{"formula": "trigonal Fe2Ni", "sg": "P-3m1", "case": "biaxially strained by -3.6% in the (0001) plane", "xc": "EAM (force field)", "energy relative to the unstrained cell [meV/atom]": 44.21, "mean in-plane stress, positive in tension [GPa]": -19.58}
{"formula": "cubic RbBi2", "sg": "Fd-3m", "case": "biaxially strained by -1% in the (001) plane", "xc": "DFT (PBE)", "energy relative to the unstrained cell [meV/atom]": 0.006, "mean in-plane stress, positive in tension [GPa]": -0.064}
{"formula": "hexagonal Mo3TlTe3", "sg": "P63/m", "case": "uniaxially strained by -0.75% along [11-20]", "xc": "DFT (PBEsol)", "energy relative to the unstrained cell [meV/atom]": 0.208, "uniaxial stress, positive in tension [GPa]": -0.290}
{"formula": "perovskite-type RbNbO3", "sg": "Amm2", "case": "uniaxially strained by -1.2% along [001]", "xc": "rev-vdW-DF2", "energy relative to the unstrained cell [meV/atom]": 0.767, "uniaxial stress, positive in tension [GPa]": -1.531}
{"formula": "tetragonal BaSrTi2O6", "sg": "P4/mmm", "case": "biaxially strained by -2% in the (110) plane", "xc": "rigid-ion Morse (force field)", "energy relative to the unstrained cell [meV/atom]": 11.38, "mean in-plane stress, positive in tension [GPa]": -7.544}
{"formula": "rock salt PbSe", "sg": "Fm-3m", "case": "biaxially strained by +2% in the (001) plane", "xc": "revTPSS", "energy relative to the unstrained cell [meV/atom]": 9.528, "mean in-plane stress, positive in tension [GPa]": 2.497}
{"formula": "HfZrSe4", "case": "sheet, +2% uniaxial strain along a shortest lattice vector", "xc": "DFT-LDA", "energy relative to the unstrained cell [meV/atom]": 3.198, "uniaxial stress, positive in tension [N/m]": 1.361}
{"formula": "Rb2PdC2", "sg": "P-3m1", "case": "+1.5% biaxial strain in the (0001) plane", "xc": "AM05", "energy relative to the unstrained cell [meV/atom]": 1.452, "mean in-plane stress, positive in tension [GPa]": 0.668}
{"formula": "orthorhombic TiPtSi", "sg": "Pnma", "case": "under biaxial strain of +1.6% in the (001) plane, other dimensions fixed", "xc": "DFT (PBE)", "energy relative to the unstrained cell [meV/atom]": 9.653, "mean in-plane stress, positive in tension [GPa]": 6.191}
{"formula": "tetragonal SrBaZr2O6", "sg": "P4/mmm", "case": "uniaxial ε_[100] = +1.5%, ε⊥ = 0", "xc": "DFT (PBEsol)", "energy relative to the unstrained cell [meV/atom]": 2.931, "uniaxial stress, positive in tension [GPa]": 4.607}
{"formula": "orthorhombic InAlPSb", "sg": "Pmm2", "case": "uniaxial ε_[001] = +2.4%, ε⊥ = 0", "xc": "DFT (PBEsol)", "energy relative to the unstrained cell [meV/atom]": 4.027, "uniaxial stress, positive in tension [GPa]": 1.991}
{"formula": "rhombohedral LaVO3", "sg": "R-3c", "case": "shear strain of +4.5% between the [11-20] and [1-100] directions", "xc": "DFT (PBEsol)", "remark": "doubtful: the cell may not be fully relaxed", "energy relative to the unstrained cell [meV/atom]": 5.674, "shear stress [GPa]": 3.435}